{"compound": "orthorhombic Cd5S2Te3", "space_group": "No. 44", "method": "r2SCAN", "volume [Å³/atom]": 30.9}
{"compound": "anti-Ruddlesden-Popper Sr4Sb2O", "space_group": "No. 139", "method": "r2SCAN", "volume [Å³/atom]": 30.8}
{"compound": "trigonal Cu2In3", "space_group": "No. 164", "method": "MACE-MPA-0 (machine-learned potential)", "volume [Å³/atom]": 20.2}
{"compound": "orthorhombic NbPd2", "space_group": "No. 71", "method": "r²SCAN+rVV10", "volume [Å³/atom]": 15.4}
{"compound": "tetragonal WTaMoRu", "space_group": "No. 99", "method": "r2SCAN", "volume [Å³/atom]": 15.7}
{"compound": "tetragonal MgC2 (magnesium dicarbide)", "space_group": "No. 136", "method": "BEEF-vdW", "volume [Å³/atom]": 13.0}
{"compound": "HfNbN2", "space_group": "Pmm2", "method": "PBEsol", "volume [Å³/atom]": 11.2}
{"compound": "rhombohedral Ca3MoO6", "space_group": "No. 146", "method": "r2SCAN", "volume [Å³/atom]": 13.3}